Compound, Symmetry, System, Functional, Remark, Result
wurtzite AlN, P63mc, "Ca on Al's site next to a vacancy of Al, net spin 0 μB at charge 0 and 1 μB at charge -1", DD-r²SCAN, -, (0/-1) thermodynamic transition level above the valence band edge 2.44 eV; (0/-1) thermodynamic transition level below the conduction band edge 4.20 eV
elementary step CH3CH2OH(ad) → CH3CH2O(ad) + H(ad) on acac-modified Ru(0001) (ligand density 2.5 nm⁻²), -, "1.59 nm² cell, acac: acetylacetonate", harmonic transition-state theory on r²SCAN+rVV10//rev-vdW-DF2, "the same calculation in rev-vdW-DF2 missed its lab check on clean surfaces' barriers; the barrier may be too high, as the path starts above the reactants' lowest state; any barrier to entering the layer is left out", "log10(s_r) at 300 °C, with s_r the reactive sticking coefficient without blocking by the layer -2.4"
Pd(111) + 1.3 Cl/nm² (adsorbed on the bare surface), -, "removal of one surface atom as Pd(g), 0.79 nm² surface cell", RPBE//r²SCAN+rVV10, not checked against measurements; an upper bound; its electronic state is in doubt; r2SCAN+rVV10's magnetism here may be an artefact, "E_removal (easiest site found, any ligands from the surface) 3.69 eV"
α-aluminum(III) oxide, -, "platinum in an interstitial position, overall spin moment 1 μB when the defect charge is +3, 0 μB when it is +2", DD-r²SCAN, the same atoms are lower as another defect; a lower electronic state was found; such values missed their lab check, "photon energy of vertical emission on electron capture at charge +3, if radiative 4.58 eV; vertical electron photoionization energy of the defect in charge state +2 7.99 eV; vertical emission energy for radiative capture of a hole by the defect in charge state +2 2.16 eV; Franck-Condon photoionization energy for hole release from charge +3 5.57 eV"
CH3 adsorbed on Al-terminated Ni2Al3(10-11), -, -, detailed balance with unit sticking on RPBE//rev-vdW-DF2, the same calculation in rev-vdW-DF2 missed its lab check on binding energies, log10 of the thermal desorption rate constant k_des in s⁻¹ at 200 °C -7.3; log10 of the thermal desorption rate constant k_des in s⁻¹ at 300 °C -3.3; log10 of the thermal desorption rate constant k_des in s⁻¹ at 400 °C -0.6
(110)-oriented GaAs whose outermost Ga atoms each carry one OH and whose outermost As atoms each carry one H, -, "adsorbed product of the step O-H* + WF6 → O-WF5* + HF, at a coverage of 0.74/nm²", r²SCAN on r²SCAN+rVV10 geometries, "the surface is metastable, as it has a lower form; the product may have lower forms", change in vacuum level on adsorption (after minus before) 0.71 eV
α-cristobalite SiO2(101) surface with 4.9 single silanol groups per nm², -, "band of the Si-O stretch of OH bonded to Si (mixed with the bend of OH bonded to Si; motion of the slab's own bonds; 5 modes per cell) at the reacting site before the step O-H* + Hf(MeCp)2Me(OMe) → O-Hf(MeCp)2(OMe)* + CH4, cell area 1.6 nm²", PBEsol, not checked against measurements, IR intensity per cell with the field normal to the surface 300 km/mol
amorphous 1:1:2 indium-gallium-zinc oxide, -, "Zn atom (bonded to 4 O; to 5 O without the defect; 2.70 Å from the defect) at an O vacancy holding one H (charge +1; as H on metal; the missing O was bonded to 2 In and 2 Zn; nearest metals Zn at 1.7 Å, In at 2.2 Å, In at 2.5 Å, Zn at 2.7 Å and Ga at 3.2 Å)", HSE06 on r²SCAN geometries, such values missed their lab check; a learned potential made the glass, ⁶⁷Zn quadrupole coupling C_Q (eQV_zz/h) 19.9 MHz